First-principles data

formula; symmetry; system; method; remark; result
diamond-cubic Ge; -; complex formed by a substitutional N dopant and O at an interstitial site, at the measured lattice, charge +1, Cs symmetry, local vibrational mode: the 5th highest of 5; r2SCAN; -; harmonic ¹⁴N → ¹⁵N isotope shift for the defect N atom -10.3 cm⁻¹
cubic Y2O3; Ia-3; N substituting for O, charge +4, C1 symmetry, local vibrational mode: the 3rd highest of 3, mostly of atoms other than the defect's N; r2SCAN; its lab check passed, but had no case like this; harmonic ¹⁴N → ¹⁵N isotope shift for the defect N atom -1.5 cm⁻¹
4H-SiC; P63mc; Mg on Si's site next to interstitial C, 4H polytype, charge +1, Cs symmetry, local vibrational mode: the 4th highest of 8, in a phonon gap; r2SCAN; its lab check passed, but had no case like this; "harmonic isotope shift ν(¹³C) − ν(¹²C) for substitution of the defect C atom -1.5 cm⁻¹; ²⁴Mg → ²⁶Mg isotope shift of the harmonic frequency (defect Mg atom substituted) -2.5 cm⁻¹; Δν_harm (¹²C→¹³C, one C at 1.89 Å from defect Mg) -13.7 cm⁻¹"
Cu2O; Pn-3m; complex formed by Cl substituting for O and H at an interstitial site, charge 0, C1 symmetry, local vibrational mode: the highest of 3, mainly a stretch of Cu-H; r2SCAN; "the structure may be metastable in r2SCAN; may depend on the cell's size and k-points"; "deuterium isotopic shift Δν in the harmonic approximation (D substituted for the defect H) -448.9 cm⁻¹; H/D wavenumber ratio in the harmonic approximation on deuteration of the defect 1.404"